DFT results

We ran GFN1-xTB (tight binding) on CuPt-ordered Ga2PAs (biaxial ε∥ = +0.5%, (0001) plane) and found that its average volume per atom is 23.3 Å3/atom.

We ran r²SCAN on AgSn3 (P4/mmm) (remark: without LO-TO splitting) and found that its highest-frequency Γ mode without LO–TO splitting is 97 cm⁻¹.

When NiRhMo2 (#123) is calculated with r²SCAN, the density of states within about 0.2 eV of the Fermi energy is 0.809 states/eV per atom, the average band velocity magnitude at EF is 3.534 10⁵ m/s, the direction-averaged Drude plasma frequency is 5.940 eV, the ab-plane unscreened plasma frequency is 6.314 eV, the c-axis unscreened plasma energy is 5.110 eV and the direction-averaged ρλ is 8.817 10⁻¹⁶ Ω m².

We ran PBEsol+SOC on Pd2Cr (#69) and found that its net magnetization is 0.00 μ_B/atom.

We ran GGA-PBEsol on InAl3As2Sb2 (R3m) and found that its single-crystal elastic constant C13 is 31.64 GPa, its single-crystal elastic constant C33 is 111.4 GPa, its single-crystal elastic constant C44 is 26.27 GPa, its νH is 0.277, its Vickers hardness HV from an empirical formula is 4.543 GPa and its longitudinal sound speed in the polycrystalline material is 4.664 km s⁻¹.

When EuAgSeF (P4/nmm) (+2% uniaxial strain along [110]) is calculated with PET-OMat-S (machine-learned potential), the minimum optical phonon frequency ω_min at the Γ point (imaginary modes negative) is 35.83 cm⁻¹.

When CdSn4Te5 (#87) is calculated with GGA-PBEsol, the density of states within about 0.2 eV of the Fermi energy is 0.129 states/eV per atom, the Hill-averaged shear modulus GH is 24.41 GPa, the isotropic Young's modulus in the Voigt–Reuss–Hill (VRH) scheme is 62.69 GPa, the νH is 0.284, the longitudinal sound speed in the polycrystalline material is 3.466 km s⁻¹ and the transverse wave speed cT in a polycrystalline solid is 1.903 km s⁻¹.

When SnZnSe (#156) is calculated with r²SCAN, the average volume per atom is 22.5 Å3/atom.

When Zn2SnSiN4 (I-4) (+1% biaxial strain in the (001) plane) is calculated with r²SCAN, the minimum optical phonon frequency ω_min at the Γ point (imaginary modes negative) is 162.3 cm⁻¹, the mean electronic dielectric constant ε∞ is 5.721 and the n∞ (orientational average) is 2.392.

We ran GGA-PBEsol on ZrBi2O5 (#36) (remark: doubtful) and found that its electron effective mass m* is 0.50 m0.

When SnGeO4 (#47) (+4.5% uniaxial strain parallel to [100]) is calculated with HSE06, the maximum first-shell bond length around tin is 2.070 Å and the average strain perpendicular to the loading direction is -1.566 %.

We ran HSE06 on SnPbSeTe (#166) and found that its computed smallest direct gap is 0.317 eV.